- Ti4Pt4In2BiSb (I-4), [110] axis strained uniaxially by +3%: PET-OMAD-S (machine-learned potential) energy relative to the unstrained cell 8.464 meV/atom, uniaxial stress, positive in tension 4.705 GPa
- 2H-SnS2, [0001]–[11-20] shear strain: +2.25%: rev-vdW-DF2 energy relative to the unstrained cell 0.376 meV/atom, shear stress 0.236 GPa
- Ba4N2HI (R-3m), [0001] axis strained by +2.25%, remaining dimensions unchanged: DFT-PBEsol energy relative to the unstrained cell 2.609 meV/atom, uniaxial stress, positive in tension 1.381 GPa
- AgAlSe2 (P-4m2), -0.75% isotropic strain within the (001) plane: r2SCAN+SOC energy relative to the unstrained cell 0.595 meV/atom, mean in-plane stress, positive in tension -0.509 GPa
- GaN, +3% isotropic strain within the (10-10) plane: GFN1-xTB (tight binding) energy relative to the unstrained cell 13.76 meV/atom, mean in-plane stress, positive in tension 5.423 GPa
- KCN (Pmmn), [001]–[100] shear strain: +4.5%: r2SCAN+D3(BJ) energy relative to the unstrained cell 0.531 meV/atom, shear stress 0.194 GPa
- Sr2AlNbO6 (Fm-3m), -0.5% biaxial strain in the (110) plane: MACE-MPA-0 (machine-learned potential) energy relative to the unstrained cell 0.647 meV/atom, mean in-plane stress, positive in tension -1.714 GPa
- chalcopyrite MgSiP2, [001] axis strained by -2.25%, remaining dimensions unchanged: DFT-PBEsol energy relative to the unstrained cell 2.593 meV/atom, uniaxial stress, positive in tension -1.766 GPa
- YAl2 (P6/mmm), +1% isotropic strain within the (0001) plane: TPSS (remark: doubtful) energy relative to the unstrained cell 1.973 meV/atom
- Cu2AlBS4 (I-4), +0.8% biaxial strain in the (001) plane: DFT-PBEsol energy relative to the unstrained cell 0.819 meV/atom, mean in-plane stress, positive in tension 1.027 GPa
- Cd2Hg2ZnSe5 (Cm), +1.5% isotropic strain within the (001) plane: DFT-PBEsol energy relative to the unstrained cell 2.259 meV/atom, mean in-plane stress, positive in tension 0.878 GPa
- In3Ga5Se5S3 (P3m1), +0.75% isotropic strain within the (0001) plane: DFT (LDA) energy relative to the unstrained cell 0.900 meV/atom, mean in-plane stress, positive in tension 0.780 GPa
- wolframite-type MgMoO4 (P2/c), -3.6% isotropic strain within the (001) plane: DFT-r2SCAN energy relative to the unstrained cell 24.45 meV/atom, mean in-plane stress, positive in tension -10.60 GPa
- TlInS (Cmcm), -2.4% biaxial strain in the (001) plane, other dimensions held: PET-OMAD-S (machine-learned potential) energy relative to the unstrained cell 8.286 meV/atom, mean in-plane stress, positive in tension -2.222 GPa
- Hg2Mg4SeTe5 (P3m1), [11-20] axis strained uniaxially by -1.6%: PET-OMat-S (machine-learned potential) energy relative to the unstrained cell 0.954 meV/atom, uniaxial stress, positive in tension -0.561 GPa
- AcSCl (F-43m), +0.5% isotropic strain within the (111) plane: BEEF-vdW energy relative to the unstrained cell 0.262 meV/atom, mean in-plane stress, positive in tension 0.319 GPa
- CuAgB2S2Se2 (C2), (010) biaxial strain, ε_∥ = +1.6%, ε_⊥ = 0: DFT (LDA) energy relative to the unstrained cell 5.994 meV/atom, mean in-plane stress, positive in tension 3.655 GPa
- HfZrGe2O8 (I-4m2), +1.5% isotropic strain within the (100) plane: PET-OMat-S (machine-learned potential) energy relative to the unstrained cell 7.188 meV/atom, mean in-plane stress, positive in tension 6.216 GPa
- WZnAl2 (I-4m2), +2% biaxial strain in the (001) plane, other dimensions held: DFT-HSE06 energy relative to the unstrained cell 14.18 meV/atom, mean in-plane stress, positive in tension 7.412 GPa
- Fe4Al3 (I4/mmm), [001] axis strained by +4.5%, remaining dimensions unchanged: MEAM (force field) energy relative to the unstrained cell 12.34 meV/atom, uniaxial stress, positive in tension 6.658 GPa
- δ′-Ti2N (I41/amd), -2% biaxial strain in the (100) plane: PET-OMAD-S (machine-learned potential) energy relative to the unstrained cell 10.16 meV/atom, mean in-plane stress, positive in tension -6.774 GPa
- Ba2AgCu (R3m), -3% isotropic strain within the (11-20) plane: MACE-MPA-0 (machine-learned potential) energy relative to the unstrained cell 6.464 meV/atom, mean in-plane stress, positive in tension -0.912 GPa
- In3BN3P (P3m1), (11-20) biaxial strain, ε_∥ = +2%, ε_⊥ = 0: DFT-HSE06 energy relative to the unstrained cell 11.41 meV/atom, mean in-plane stress, positive in tension 6.202 GPa
- HfPtSi (F-43m), [001] axis strained uniaxially by +2%: DFT-PBEsol energy relative to the unstrained cell 3.068 meV/atom, uniaxial stress, positive in tension 2.791 GPa